PET-OMat-S (machine-learned potential) gives PtPdSn8 (C222) (+1% axial strain in the [100] direction) a strain energy of 0.546 meV/atom and a σ_uniaxial (tensile > 0) of 0.673 GPa. PET-OMat-S (machine-learned potential) predicts that ordered In0.5Ga0.5P0.5As0.5 (R3m) (+2% biaxial strain parallel to (0001)) has a strain energy of 8.136 meV/atom and a mean in-plane stress (negative in compression) of 2.500 GPa. MACE-MPA-0 (machine-learned potential) gives AlB3As4 (P-43m) (-4.5% biaxial strain in the (001) plane) a strain energy of 29.23 meV/atom and a mean in-plane stress (negative in compression) of -6.757 GPa. PET-MAD-S 1.6 (machine-learned potential) gives YSc4N5 (R-3m) (+0.8% biaxial strain parallel to (10-10)) a strain energy of 2.039 meV/atom and a mean in-plane stress (negative in compression) of 3.363 GPa. GGA-PBE gives YLuV2O8 (I-4m2) (under biaxial strain of +3% in the (001) plane, other dimensions fixed) a strain energy of 17.61 meV/atom and a mean in-plane stress (negative in compression) of 6.713 GPa. PET-OMAD-S (machine-learned potential) predicts that tetragonal Pt2Si (-0.5% biaxial strain parallel to (001)) (remark: doubtful) has a strain energy of 0.250 meV/atom and a mean in-plane stress (negative in compression) of -0.450 GPa. PBEsol+D3(BJ) predicts that zinc-blende SiC (+1.5% biaxial strain parallel to (110)) has a strain energy of 7.801 meV/atom and a mean in-plane stress (negative in compression) of 8.281 GPa. PET-OMat-S (machine-learned potential) gives HfVO4 (Pc) (-2% biaxial strain parallel to (001)) a strain energy of 9.708 meV/atom and a mean in-plane stress (negative in compression) of -7.238 GPa. LDA predicts that CaAg2GeO4 (I-42m) (+2.4% uniaxial strain along [100], other dimensions held) has a strain energy of 3.386 meV/atom and a σ_uniaxial (tensile > 0) of 3.066 GPa. LDA gives ordered Ga0.875Al0.125Sb (Pmm2) (-0.8% biaxial strain parallel to (001)) a strain energy of 1.033 meV/atom and a mean in-plane stress (negative in compression) of -0.764 GPa. r²SCAN predicts that beta-Ag2Se (+1.5% biaxial strain parallel to (001)) has a strain energy of 1.565 meV/atom and a mean in-plane stress (negative in compression) of 0.849 GPa. Stillinger-Weber (force field) gives ordered Cd0.25Zn0.75Se0.75Te0.25 (Cm) (uniaxial ε_[010] = -3.6%, ε⊥ = 0) a strain energy of 13.02 meV/atom and a σ_uniaxial (tensile > 0) of -4.648 GPa. RPBE gives ordered Mg0.75Zn0.25S (Pm-3m) (-1.5% biaxial strain parallel to (001)) a strain energy of 3.933 meV/atom and a mean in-plane stress (negative in compression) of -2.319 GPa. PET-OMat-S (machine-learned potential) predicts that SrBiFeMnO6 (R3) (-3% axial strain in the [0001] direction) has a strain energy of 6.893 meV/atom and a σ_uniaxial (tensile > 0) of -6.135 GPa. MACE-MPA-0+D3(BJ) (machine-learned potential) gives LaPbAlTiO6 (F-43m) (+2% uniaxial strain along [001]) a strain energy of 3.148 meV/atom and a σ_uniaxial (tensile > 0) of 4.263 GPa. PET-MAD-S 1.6+D3(BJ) (machine-learned potential) gives ordered In0.6Ga0.4P0.2As0.8 (Imm2) (+6.75% [001]/[010] shear strain) a strain energy of 14.98 meV/atom and a shear stress component of 2.857 GPa.